- InGaZnO$_{4}$ in the amorphous phase, Zn atom (neighbours O at 2.03, 2.04, 2.07 and 2.22 Å; H at 1.71 Å; nearest metal Zn at 3.08 Å; 1.71 Å from the defect) at interstitial H (charge -1; as H on metal; nearest metals Zn at 1.7 Å, In at 1.9 Å, Zn at 2.6 Å, Zn at 3.4 Å and Ga at 3.4 Å): LAK ΔSCF on r²SCAN geometries (remark: not checked against measurements; a learned potential made the glass; usually not the lowest form at this charge; without the cell's charged background, about 0.2 eV higher per unit of positive charge) Zn 2p chemical shift in binding energy, referenced to the average of all Zn sites in the defect-free film 0.01 eV
- gaseous GeOF2⁺, doublet, cation of: difluorooxogermanium: ωB97X-D3(BJ) Ge–O distance 1.733 Å, Ge–F distance (center to ligand) 1.656 Å, angle subtended at Ge by two F atoms 119 deg, min ∠F-Ge-O 120 deg, maximum bond angle θ(F-Ge-O) 121 deg
- SiO$_{2}$ (amorphous, densified), one Ar atom, most stable site in a single supercell, center 2.98 Å from the nearest unperturbed host atom, shortest guest–host distance d(Ar–O) = 3.06 Å, static: r²SCAN+rVV10 (remark: the glass is a bond-switching model) highest harmonic frequency of the guest (host atoms fixed) 110 cm⁻¹, 2nd highest guest harmonic frequency in the frozen-host approximation 70 cm⁻¹, 3rd highest harmonic vibrational wavenumber of the guest in the rigid glass 60 cm⁻¹
- bare Ru(0001), reaction Hf(NMe2)4 → C8H23HfN4* + H* (by C-H scission; Hf(NMe2)4 = tetrakis(dimethylamido)hafnium) at a full inhibitor layer of benzenethiol (bound by PhSH → C6H5* + S* + ½ H2; 1.9 per nm²), 1.57 nm² cell, gas at 10 Pa: transition-state theory on optB88-vdW//r²SCAN+rVV10 (remark: not checked against measurements; assumes that the H is carried off; the inhibitors move aside, over an unknown barrier; with estimated vibrations) log10 of the net rate per site in s⁻¹ at 150 °C, for this reaction in the absence of competing ones -4.8, log10 of the net rate per site in s⁻¹ at 250 °C, for this reaction in the absence of competing ones -5.2, log10 of the net rate per site in s⁻¹ at 350 °C, for this reaction in the absence of competing ones -5.4
- amorphous HfO$_{2}$ surface with an OH density of 6.7 nm⁻², reaction [CH3S]* + Hf(NMe2)4 → NMe2* + [CH3S]Hf(NMe2)3 (Hf(NMe2)4 = tetrakis(dimethylamido)hafnium) at a full inhibitor layer of methanethiol (bound by MeSH + OH* → CH3S* + H2O; 3.3 per nm²), supercell area of 1.19 nm²: HSE06-D3(BJ)//r²SCAN+rVV10 (remark: not checked against measurements; from a constrained structure, not a true saddle; one patch of a glass that a learned potential made; the products lie above the transition state) transition-state energy relative to the separated reactants -0.54 eV
- β-silicon nitride, V$_\text{N}$-Ti$_\text{Si}$ complex, charge -3, spin 1, on the N site with 3 Si at a mean 1.74 Å, about Cs symmetry, nucleus: N with 3 Si at 1.71 to 1.83 Å, 3.76 Å from the atom with the most spin, mean of 2 alike: r²SCAN on HSE06 geometries (remark: the ground state is unsure) C$_{Q}$(¹⁴N) -2.22 MHz, Voronoi spin population of the atom 0.021 electrons
- diamond cubic silicon (Fd$\bar{3}$m), Re$_\text{Si}$, total magnetic moment 1 μB for q = 0 and 0 μB for q = -1: DD-r²SCAN (remark: such values missed their lab check) reorganization energy in charge state 0, from the optimized geometry of charge state -1 0.05 eV, S (q = 0, from the q = -1 geometry) 1.4, effective phonon energy ħΩ in charge state 0, along the 0/-1 configuration coordinate 36 meV, reorganization energy in charge state -1, from the optimized geometry of charge state 0 0.05 eV, S (q = -1, from the q = 0 geometry) 1.4, effective phonon energy ħΩ in charge state -1, along the 0/-1 configuration coordinate 37 meV
- Mo deposition on an Mo(110) substrate by thermal ALD with sequential exposures to MoOF$_{4}$ and then N$_{2}$H$_{4}$, doses: 10 Pa for 2 s then 100 Pa for 10 s, with 5 s purges: a mean-field microkinetic model on r²SCAN+rVV10//rev-vdW-DF2 (worse than guessing on published processes) (remark: this model missed its lab check; saturation is unsure, as dense layers rebuild the surface; no growth of Mo, with solid MoN favoured; that may be false, as this functional puts deposition too far uphill; not yet steady) net Mo GPC at 100 °C 0.00 atoms/nm²
- Al$_{3}$Sc (scandium trialuminide) (Pm$\bar{3}$m), freestanding 1.18 nm thick membrane with (111) surface orientation, made, 5-monolayer film, J ∥ [10$\bar{1}$], 300 K: r2SCAN (remark: not checked against measurements) G$_{ball}$/W (ΔE$_{F}$ = -0.2 eV) 5.56 G₀/nm, G$_{ball}$/W (ΔE$_{F}$ = -0.1 eV) 5.03 G₀/nm, G$_{ball}$/W (ΔE$_{F}$ = +0.1 eV) 5.77 G₀/nm, G$_{ball}$/W (ΔE$_{F}$ = +0.2 eV) 6.43 G₀/nm
- [SbF$_{2}$(OH)(H$_{2}$O)$_{2}$](aq), distorted square pyramid, spin multiplicity 1: ωB97M-V/SMD//B3LYP-D4 with no outer waters energy of the highest occupied molecular orbital -10.187 eV, LUMO energy (may be a diffuse state) 0.783 eV, continuum solvation energy -151.6 kJ/mol, μ 13.25 D
- W(C$_{6}$H$_{6}$)(ads) on W(110): rev-vdW-DF2 shortest bond between an W atom of the adsorbate and an W atom of the surface 2.52 Å, max. W-C bond length (adsorbate) 2.42 Å, max. C-C bond length (adsorbate) 1.43 Å
- the aqueous equilibrium [Ca(H2O)9]²⁺ + HO2⁻ ⇌ [Ca(HO2)(H2O)6]⁺ + 3 H2O, ligand, in any protonation state: peroxide: PBE0-D3(BJ)/SMD//B3LYP-D4 with no outer waters (remark: the same calculation in ωB97M-V/SMD missed its lab check; the method's mean absolute error on like measurements is 8.8 log units) binding constant expressed as log10 K at 25 °C 11.2
- pristine Ir(111), C atom (in C5H5Ru; bonded to H, 2 C and Ru; one of 5 alike) of the adsorbed product of the step RuCp2 → Ru(C5H5)* + C5H5*, surface concentration Γ = 0.98 nm⁻²: RPBE ΔSCF on r²SCAN+rVV10 geometries (remark: its lab check passed, but had no case like this; the product may have lower forms) binding energy of the C 1s photoemission line (zero at the Fermi level, calibrated using one measured line) 284.51 eV
- amorphous GaZnO_x (Ga/Zn = 2/1), Ga atom (bonded to 4 O; 3.06 Å from the defect) (the lower in coupling of 2 such) at interstitial H (charge +1; as a hydroxyl; nearest metals Zn at 2.3 Å, Ga at 2.4 Å, Zn at 2.6 Å, Zn at 2.8 Å and Ga at 3.1 Å): LAK on r²SCAN geometries (remark: such values missed their lab check; a learned potential made the glass) ⁷¹Ga quadrupole coupling constant (C_Q) 8.2 MHz
- homogeneous gas reaction in which TiI4 and SiH2Cl2 swap ligands to yield TiHI3 and SiHCl2I: ωB97X-D3(BJ) entropy of activation at 298 K and 1 bar (singlet pathway, from separated reactants) -168.0 J/(mol K), ZPE(TS) − ΣZPE(isolated reactants) for the singlet path 1.9 kJ/mol
- NiAs-type scandium monotelluride, at the r2SCAN equilibrium geometry: LAK + Boltzmann transport with a constant relaxation time (remark: the same calculation in r2SCAN missed its lab check on Hall coefficients for a constant mean free path; without dispersion, so weakly bound layers or chains may lie too far apart; so anisotropic that a polycrystal's value can lie far from the mean) low-field ordinary Hall constant at 295 K for a field applied along the a direction (positive if hole-like) -1.57 ×10⁻¹⁰ m³/C, ordinary Hall coefficient R$_{0}$ in the low-field limit (T = 295 K, H ∥ c, negative for electrons) 8.73 ×10⁻¹⁰ m³/C, direction-averaged ordinary low-field Hall coefficient R$_{H}$ at 295 K (negative for electrons) 1.86 ×10⁻¹⁰ m³/C
- non-crystalline In–Ga–Zn oxide with [In]:[Ga]:[Zn] = 2:1:1, O atom (bonded to 3 In; 3.09 Å from the defect) at an O vacancy (charge 0; the missing O was bonded to 3 In and 1 Zn; nearest metals Zn at 1.7 Å, In at 2.1 Å, In at 2.1 Å, In at 2.6 Å and In at 3.5 Å): LAK on r²SCAN geometries (remark: such values missed their lab check; a learned potential made the glass) oxygen-17 quadrupolar coupling C_Q 4.25 MHz
- aqueous SiF$_{3}$-OSiH$_{3}$ + HCl reaction (Si–O cleavage, SiO$_{2}$ cluster model), 3 additional explicit water molecules, 1 M preassociated etchant, associative pathway: DLPNO-CCSD(T)/CBS//B3LYP-D4 plus ωB97M-V/SMD solvation (remark: this method missed its lab check) ΔG(separated reactants → adduct IM3) at 25 °C 55.4 kJ/mol, ΔG(TS4) vs. separated reactants (Si-O breaks, H transfer, 25 °C) 84.6 kJ/mol, G(product complex) − G(separated reactants) at 25 °C 59.6 kJ/mol
- AlH(EtCp) adsorbed on Al/Co-terminated CoAl(110): rev-vdW-DF2 (remark: some starts fell apart, so it may be short-lived) q$_{ads}$ (Bader) -0.28 e, Δφ on adsorption at 0.91 nm² per adsorbate -1.27 eV, maximum harmonic vibrational wavenumber of the adsorbate 3032 cm⁻¹
- aqueous conversion of [MoO2(H2PO4)2(OH)(H2O)]⁻ (distorted octahedral, singlet, ligand bound by 2 phosphoryl O, protonated at phosphoryl O ×4) to [MoO2(HPO4)(H3PO4)(OH)]⁻ (octahedral, singlet, ligand bound by 3 phosphoryl O, protonated at phosphoryl O ×4), balanced by liquid water; ligand, in any protonation state: phosphate: LC-ωPBE-D3(BJ)/SMD//B3LYP-D4 with no outer waters (remark: not checked against measurements) Gibbs energy change under standard-state conditions at 25 °C 2.9 kJ/mol
- W adatom on freestanding 1H-MoS$_{2}$ (monolayer, ε = 2% biaxial tension) with one S vacancy on each side, nearest to each other, TS for passing through the sheet: r²SCAN+rVV10 distance of the atom from the monolayer mid-plane 0.41 Å, Bader charge on the W atom 0.23 e, Hirshfeld atomic spin moment, W 0.00 μB, total spin moment of the cell 0 μB, shortest W–Mo interatomic distance 2.25 Å, shortest W–S interatomic distance 2.69 Å
- AlH(Me-amd) adsorbed on Rh(111), Me-amd: N,N'-dimethylacetamidinate: rev-vdW-DF2 q$_{ads}$ (Bader) 1.09 e, Δφ on adsorption at 1.01 nm² per adsorbate -1.58 eV, maximum harmonic vibrational wavenumber of the adsorbate 3052 cm⁻¹
- bare (100) face of TiN, H2O adsorbed on a full inhibitor layer of 3-hexyne (bound by hexyne → C6H9* + ½ H2; 2.8 per nm²), supercell area of 1.78 nm²: transition-state theory on r²SCAN+rVV10 (remark: this method missed its lab check on layers' densities and losses) Arrhenius activation energy E$_{a}$,des for desorption of the intact molecule, T = 250 °C 1.08 eV, log10 of the pre-exponential for desorption of the adsorbed molecule without reaction, in s⁻¹, at 250 °C 16.6, base-10 logarithm of the rate constant for desorption of the intact molecule in s⁻¹ at 150 °C 3.8, base-10 logarithm of the rate constant for desorption of the intact molecule in s⁻¹ at 250 °C 6.2, base-10 logarithm of the rate constant for desorption of the intact molecule in s⁻¹ at 350 °C 7.9, base-10 logarithm of the rate constant for desorption of the intact molecule in s⁻¹ at 450 °C 9.1
- nitrided SiO2 on the polar faces of 4H-SiC, Si atom (bonded to 1 H at 1.77 Å and 4 C at 1.90 to 1.94 Å; bonded to the added H; 6.5 Å into the 4H-SiC from the interface at the C face (000-1) of 4H-SiC) at interstitial H (charge -1; 7.1 Å into the 4H-SiC from the interface at the C face (000-1) of 4H-SiC) in a stack: HSE06 (remark: one small model of the interface) ground-state Si partial charge from intrinsic atomic orbitals 1.06 e
- gas-phase ion-pair formation e⁻ + HfCp2Br → HfCpBr⁺ + Cp⁻ + e⁻: ωB97M-V//ωB97X-D3(BJ) (remark: not checked against measurements) 0 K thermochemical threshold energy 9.31 eV
- YCu2Ge2 (I4/mmm), r2SCAN structure: PBEsol + Boltzmann transport with a constant mean free path (remark: the same calculation in r2SCAN missed its lab check) n$_{H}$(295 K) from the magnitude of the mean Hall coefficient 1.82 ×10²² cm⁻³, carrier Hall mobility normalised to a mean free path of 1 nm at 295 K 2.03 cm² V⁻¹ s⁻¹
- Cu_2 cluster on monolayer WS$_{2}$, not reacted with the substrate: r²SCAN+rVV10 (remark: this method missed its lab check) energy of the heaped or upright form less the flat-lying form -0.11 eV
- CH$_{3}$CH* decomposition to CH$_{3}$* + CH* on an Ni-terminated δ-Ni$_{2}$Si(100) slab with axes labelled so that b < a < c: harmonic transition-state theory on rev-vdW-DF2 (remark: this method missed its lab check on barriers) lg(k$_{fwd}$/s⁻¹) at 200 °C 0.8, lg(k$_{fwd}$/s⁻¹) at 300 °C 2.9, lg(k$_{fwd}$/s⁻¹) at 400 °C 4.5, log10(k$_{rev}$/s⁻¹) at 300 °C, per site at unit coverages 5.3
- additional yttrium atom in the amorphous Ta$_{2}$N matrix, optimized from starting points in the largest free-volume pockets, avg. over sites: r2SCAN (remark: not checked against measurements; a learned potential made the glass; the glass settled further at some sites) dissolution energy relative to bulk Y 0.17 eV
- dipolar dissociation (DD) channel e⁻ + MoHF$_{3}$ → H⁻ + [MoF$_{3}$]⁺ + e⁻ (gas phase): r²SCAN-D4//ωB97X-D3(BJ) (remark: not checked against measurements) 0 K thermochemical threshold energy 11.17 eV
- MoO$_{2}$Br surface species on a Mo$_{3}$Si(110) slab with silicon termination: r²SCAN+rVV10//rev-vdW-DF2 (remark: the same calculation in rev-vdW-DF2 missed its lab check on binding energies) G$_{ads}$ (harmonic), 10 Pa, 200 °C -3.08 eV, G$_{ads}$ (harmonic), 10 Pa, 300 °C -2.77 eV, G$_{ads}$ (harmonic), 10 Pa, 400 °C -2.47 eV
- a (101) superlattice of rutile TiO2 and SiO2, 2 and 1 cation planes in turn, stress-free, space group P21/c, the ideal rutile cell's axes: PBEsol (remark: the same calculation in PBEsol on the r2SCAN+rVV10 structure missed its lab check) high-frequency dielectric constant along a 5.68, ion-clamped dielectric constant along b 5.92, ε^∞_cc 6.75